DFT (r2SCAN) gives hydrogen in an interstitial position in tetragonal ScCu$_2$GeSi [I4mm, #107] a binding energy of a single interstitial H atom of -0.96 eV, a lattice volume expansion due to a single hydrogen interstitial of 2.8 Å^3 and a Δμ$_{tot}$ of the cell upon incorporation of a single H atom of 0.00 Bohr magnetons. DFT (r2SCAN) predicts that hydrogen in an interstitial position in tetragonal ordered W$_{0.5}$Mo$_{0.5}$B [I4$_1$md, #109] has a binding energy of a single interstitial H atom of -1.48 eV, a lattice volume expansion due to a single hydrogen interstitial of 3.2 Å^3 and a Δμ$_{tot}$ of the cell upon incorporation of a single H atom of 0.00 Bohr magnetons. DFT (r2SCAN) gives hydrogen in an interstitial position in orthorhombic Dy$_2$Ir$_3$Ge$_5$ [Ibam, #72] (remark: 4f moments left out) a binding energy of a single interstitial H atom of -0.24 eV, a lattice volume expansion due to a single hydrogen interstitial of 3.2 Å^3 and a Δμ$_{tot}$ of the cell upon incorporation of a single H atom of 0.00 Bohr magnetons. DFT (r2SCAN) predicts that hydrogen in an interstitial position in boron trioxide-II has a binding energy of a single interstitial H atom of -3.19 eV, a lattice volume expansion due to a single hydrogen interstitial of 4.8 Å^3 and a Δμ$_{tot}$ of the cell upon incorporation of a single H atom of 1 Bohr magnetons.